Calculated properties

| Formula | System | Functional | Remark | Adsorption energy (against half a free Al2Me6 molecule) [eV] |
|---|---|---|---|---|
| AlMe3 adsorbed on Ge(100)-(2×1), with one SH and one H on each dimer, and every SH on the same side of the row | coverage 0.78 per nm², intact | r2SCAN+rVV10 | not checked against measurements; at best metastable, as a reacted form is lower in r2SCAN+rVV10 | -0.23 |